compound	space group	method	result
FeAl3O6	#146	r²SCAN+U, fully quasi-harmonic	r2SCAN+U full-QHA orientation-averaged linear expansion coefficient α_L(300 K) 6.1 10⁻⁶/K
AlCrWO6	#102	r²SCAN+U	r2SCAN+U full-QHA orientation-averaged linear expansion coefficient α_L(300 K) 4.4 10⁻⁶/K; proportion of the positive part of the thermal expansion coefficient α at 300 K cancelled by phonons with Grüneisen parameter γ < 0, from r2SCAN with a Hubbard U correction 0.0 %
CsCr(CO3)2	#148	r²SCAN+U	r2SCAN+U full-QHA orientation-averaged linear expansion coefficient α_L(300 K) 11.8 10⁻⁶/K; share of the positive mode contribution to thermal expansion compensated by NTE modes at T = 300 K, calculated with r2SCAN+U 0.0 %